Simulation summary

tetragonal Sc-Zr-Ru-Ni compound ScZrRu₃Ni₃ (P4̄m2, No. 115) was studied in DFT-LDA, where its density of states within about 0.4 eV of the Fermi level equals 1.040 states/eV per atom. Within GGA-PBEsol, cubic Li-Pd-Ga compound LiPdGa₂ (Fm3̄m, No. 225) is found to have a density of states within about 0.4 eV of the Fermi level of 0.230 states/eV per atom. monoclinic YGe₃ (yttrium germanide) (C2/c, No. 15) was studied in r²SCAN, where its density of states within about 0.4 eV of the Fermi level equals 0.308 states/eV per atom. Neutral V_Si (4-fold site) in tetragonal ZrCuSi₂ (zirconium copper silicide) (P4/nmm, No. 129) (supercell size: 32 atoms) was studied in GGA-PBEsol (remark: doubtful), where its density of states within about 0.4 eV of the Fermi level equals 0.415 states/eV per atom. W substituting for Ta (6-fold site) in Ta3AlC2 (P63/mmc) (16.7% W) was studied in GGA-PBEsol, where its density of states within about 0.4 eV of the Fermi level equals 0.309 states/eV per atom. O_N in hexagonal Ti₂NBr (P6̄m2, No. 187) (at a (0001) biaxial strain of -1% (ordered structure's axes), site fraction 1/9) was studied in GGA-PBE, where its density of states within about 0.4 eV of the Fermi level equals 0.593 states/eV per atom. Within LAK, In_Ag in γ-CuTi-type TiAg (doped with 12.5% indium) is found to have a density of states within about 0.4 eV of the Fermi level of 0.512 states/eV per atom. Within GGA-PBE, Sb substituting for Sn (14-fold site) in Ni4AgCuSn2 (P4/mmm) (25% Sb) is found to have a density of states within about 0.4 eV of the Fermi level of 0.586 states/eV per atom.